Computed values

We ran DD-PBE0 on HSE06 geometries on a nearest-neighbor Va_O–Cl_O pair in corundum (aluminum oxide) (charge 0, spin 1/2, about C1 symmetry, nucleus: Al with 2 O at 1.85 to 1.93 Å and 1 Cl at 2.27 Å, with the most spin) and found that its ²⁷Al C_Q is 14.9 MHz and its Voronoi spin population of the atom is 0.281 electrons.
When a nearest-neighbor Va_Al–B_Al pair in 2H-aluminum nitride (charge -2, spin 1/2, about C1 symmetry, nucleus: Al with 4 N at 1.87 to 1.92 Å, 4.29 Å from the atom with the most spin) is calculated with r2SCAN on HSE06 geometries, the ²⁷Al C_Q is 2.37 MHz and the Voronoi spin population of the atom is 0.011 electrons.